First-principles data

| Crystal | Space group | Case | Functional | Remark | Result |
|---|---|---|---|---|---|
| Be<sub>2</sub>Si<sub>2</sub>BiSb<sub>3</sub> | C2, monoclinic | - | HISS+SOC | - | average volume per atom 24.7 A^3/atom |
| ScW<sub>2</sub>B<sub>4</sub> | Immm, orthorhombic | - | DFT-HSE06 | - | formation enthalpy -0.68 eV/atom |
| CaAgSn<sub>3</sub> | I4mm, tetragonal | - | DFT-r2SCAN | without LO-TO splitting | highest Γ-point phonon frequency 183 cm⁻¹ |
| SrCaSb | I4/mmm, tetragonal | - | BEEF-vdW | - | G<sub>Hill</sub> 24.12 GPa; Young's modulus (Voigt–Reuss–Hill average) 57.37 GPa; c<sub>11</sub> 56.70 GPa; c<sub>12</sub> 17.51 GPa; c<sub>13</sub> 13.50 GPa |
| Cd<sub>6</sub>HgTe<sub>7</sub> | R3m, rhombohedral | - | DFT-r2SCAN | - | length of lattice vector a 4.641 angstrom; c lattice constant 79.48 angstrom; volumetric mass density 5.943 g/cm3; average nearest-neighbour interatomic distance 2.840 angstrom |
| Mg<sub>2</sub>ScSn | P4/mmm, tetragonal | - | LAK | - | average volume per atom 22.1 A^3/atom |
| Li<sub>2</sub>O | P4<sub>2</sub>/mnm, tetragonal | - | DFT-HSE06 | - | theoretical smallest direct gap 5.190 eV |
| AgAuIn<sub>2</sub>Se<sub>4</sub> | I-4, tetragonal | - | DFT-PBEsol | - | average volume per atom 27.2 A^3/atom |
| AgNi2AlO4 | I-42m | -1.2% biaxial strain in the (110) plane | r2SCAN+rVV10 | - | net magnetization 0.50 μB per atom |
| Eu<sub>2</sub>Pd<sub>3</sub> | Immm, orthorhombic | - | HISS | - | net magnetization 2.85 μB per atom |
| BaTa2O6 | P-31m | - | BLYP | without LO-TO splitting | highest Γ-point phonon frequency 729 cm⁻¹ |
| LaTi<sub>2</sub>Ge<sub>4</sub> | I4/mmm, tetragonal | - | PET-OMat-S (machine-learned potential) | - | wavenumber of the lowest-lying optical phonon at the Brillouin zone centre (negative if imaginary) 55.69 cm⁻¹ |
| Mg3BN3 | P4/mmm | - | TPSS | - | formation enthalpy -0.89 eV/atom |
| Al<sub>2</sub>WO<sub>6</sub> | P-31m, trigonal | - | SCAN | - | m<sub>e</sub>* 1.70 m0 |
| HfTi<sub>2</sub>ZrN<sub>4</sub> | P3m1, trigonal | - | DFT-PBEsol | - | formation enthalpy -1.79 eV/atom |
| CdSb<sub>2</sub> | I4<sub>1</sub>22, tetragonal | - | MACE-MPA-0 (machine-learned potential) | without LO-TO splitting | highest Γ-point phonon frequency 152 cm⁻¹ |
| Fe<sub>2</sub>Pd<sub>3</sub>Zn | P4/mmm, tetragonal | - | r2SCAN+SOC | - | density of states within about 0.2 eV of the Fermi energy 0.523 states/eV per atom; maximum local spin moment 3.275 μ_B; magnitude of the largest atomic orbital magnetic moment 0.062 μ_B |
| ScAu<sub>5</sub> | F-43m, cubic | using the YAu<sub>5</sub> cell parameters | DFT-r2SCAN | without LO-TO splitting | highest Γ-point phonon frequency 226 cm⁻¹ |
| ordered K$_{0.25}$Rb$_{0.75}$F$_2$ | Immm | - | DFT-r2SCAN | - | maximum zone-centre phonon frequency ω<sub>max</sub> of the modelled cell 419.8 cm⁻¹ |
| CsCl-type MoAl | - | - | DFT-HSE06 | - | theoretical E<sub>g</sub> 0.00 eV |
| TaRuAl | Imma, orthorhombic | - | DFT-PBEsol | - | elastic Debye temperature θ<sub>D</sub> 372.3 K |
| Al<sub>2</sub>Se<sub>5</sub> | I4/m, tetragonal | ε_[100] = +2%, uniaxial | PET-MAD-S 1.6 (machine-learned potential) | - | energy relative to the unstrained structure 1.428 meV per atom; axial stress under uniaxial loading (tensile positive) 0.908 GPa |
| Nb2 Re1 S8 Zr1 | P3m1 | - | HSE06+D3(BJ) | - | net magnetization 0.12 μB per atom |
| Ta<sub>2</sub>WB<sub>4</sub> | Immm, orthorhombic | - | SevenNet-l3i5 (machine-learned potential) | without LO-TO splitting | highest Γ-point phonon frequency 664 cm⁻¹ |